First-principles data

With r2SCAN, we obtain for hexagonal Rb3Ba5Ni4Ir4O24 in P-6m2, hexagonal a mass per unit volume of 7.11 g cm⁻³, an E_hull (compound itself excluded from the hull) of 25 meV per atom, a crystal binding energy relative to isolated atoms of 4.83 eV atom⁻¹ and an electronic density of states at the Fermi level N(EF) of 0.35 per eV per atom.
With r2SCAN+rVV10, we obtain for Cu5Te2 in R-3m (no spin) a mass per unit volume of 7.88 g cm⁻³, a crystal binding energy relative to isolated atoms of 3.70 eV atom⁻¹ and an electronic density of states at the Fermi level N(EF) of 0.369 per eV per atom.
Calculations on monoclinic CaTa2Ni4 in C2/m, monoclinic with r2SCAN yield a mass per unit volume of 8.93 g cm⁻³, an E_hull (compound itself excluded from the hull) of 63 meV per atom, a crystal binding energy relative to isolated atoms of 5.44 eV atom⁻¹ and an electronic density of states at the Fermi level N(EF) of 0.49 per eV per atom.
Calculations on triclinic MnHf2TaN5 in P-1, triclinic with r2SCAN yield a mass per unit volume of 9.70 g cm⁻³, an E_hull (compound itself excluded from the hull) of 33 meV per atom and a crystal binding energy relative to isolated atoms of 6.74 eV atom⁻¹.
Calculations on Heusler Co2FeIn in Fm-3m, cubic with r2SCAN yield a mass per unit volume of 9.14 g cm⁻³, an E_hull (compound itself excluded from the hull) of 150 meV per atom, a crystal binding energy relative to isolated atoms of 4.09 eV atom⁻¹ and an electronic density of states at the Fermi level N(EF) of 0.60 per eV per atom.
With r2SCAN+rVV10, we obtain for monoclinic Y2SbO5 in P21, monoclinic a mass per unit volume of 5.81 g cm⁻³, an E_hull (compound itself excluded from the hull) of 50 meV per atom and a crystal binding energy relative to isolated atoms of 6.31 eV atom⁻¹.
Calculations on hexagonal ScSiCN in P63mc, hexagonal with r2SCAN yield a mass per unit volume of 3.68 g cm⁻³, an E_hull (compound itself excluded from the hull) of 175 meV per atom and a crystal binding energy relative to isolated atoms of 6.34 eV atom⁻¹.
With r2SCAN+rVV10, we obtain for monoclinic CaY2Po4 in P2/c, monoclinic a mass per unit volume of 6.83 g cm⁻³, an E_hull (compound itself excluded from the hull) of 7 meV per atom and a crystal binding energy relative to isolated atoms of 4.38 eV atom⁻¹.
With r2SCAN, we obtain for Nb8Si in C2/m a mass per unit volume of 8.11 g cm⁻³, an E_hull (compound itself excluded from the hull) of 3 meV per atom, a crystal binding energy relative to isolated atoms of 6.45 eV atom⁻¹ and an electronic density of states at the Fermi level N(EF) of 0.99 per eV per atom.
With r2SCAN+U, we obtain for Pb2Cu2O7 in Fd-3m a mass per unit volume of 8.76 g cm⁻³, an E_hull (compound itself excluded from the hull) of 188 meV per atom and an electronic density of states at the Fermi level N(EF) of 0.03 per eV per atom.
Calculations on monoclinic ordered Cd0.5Zn0.5GeAsP in C2, monoclinic with r2SCAN+rVV10 yield a mass per unit volume of 5.00 g cm⁻³, an E_hull (compound itself excluded from the hull) of 27 meV per atom and a crystal binding energy relative to isolated atoms of 3.22 eV atom⁻¹.
Calculations on monoclinic AcThFe4Ge4 in C2/m, monoclinic with r2SCAN yield a mass per unit volume of 8.64 g cm⁻³, an E_hull (compound itself excluded from the hull) of 32 meV per atom, a crystal binding energy relative to isolated atoms of 4.77 eV atom⁻¹ and an electronic density of states at the Fermi level N(EF) of 0.37 per eV per atom.
With r2SCAN+rVV10, we obtain for orthorhombic Lu4O5 in I212121, orthorhombic a mass per unit volume of 9.41 g cm⁻³, an E_hull (compound itself excluded from the hull) of 61 meV per atom and a crystal binding energy relative to isolated atoms of 7.19 eV atom⁻¹.
With r2SCAN+rVV10, we obtain for CoHfS3 in R-3m a mass per unit volume of 5.44 g cm⁻³, an E_hull (compound itself excluded from the hull) of 51 meV per atom and a crystal binding energy relative to isolated atoms of 5.41 eV atom⁻¹.
With r2SCAN+rVV10, we obtain for triclinic AuInMoS4 in P-1, triclinic a mass per unit volume of 5.81 g cm⁻³ and a crystal binding energy relative to isolated atoms of 4.20 eV atom⁻¹.
With PBEsol, we obtain for trigonal NiPd3Cu2 in P-3m1, trigonal a mass per unit volume of 10.76 g cm⁻³, an E_hull (compound itself excluded from the hull) of 55 meV per atom and an electronic density of states at the Fermi level N(EF) of 1.04 per eV per atom.